Cu3Si (P63/mmc) was studied in PET-MAD-S 1.6 (machine-learned potential), where its total energy with respect to the I4/mmm structure equals -23.41 meV/atom.

In (P63/mmc) (started as P63/mmc) was studied in PET-OMAD-S (machine-learned potential) (remark: doubtful), where its total energy with respect to the I4/mmm structure equals 5.27 meV/atom.

WNi3 (P63/mmc) was studied in MS2 (remark: doubtful: it includes the strain energy of another functional's geometry), where its total energy with respect to the I4/mmm structure equals 52.67 meV/atom.

MoNi3 (Pm-3n) was studied in LDA (remark: doubtful: it includes the strain energy of another functional's geometry), where its total energy with respect to the I4/mmm structure equals 37.78 meV/atom.

Within SevenNet-0 (machine-learned potential), Ni2CuIn (Fm-3m) is found to have a total energy with respect to the I4/mmm structure of 8.71 meV/atom.